Simulation summary

Task: estimate the PET-MAD corrected by r2SCAN, by classical dynamics result for NaBaH3 [R-3c] (element: H, temperature: 600, vacancies: 0).
Answer: Arrhenius barrier E_act for H diffusion in the ideal crystal, by MD with a DFT-corrected force field 1.44 eV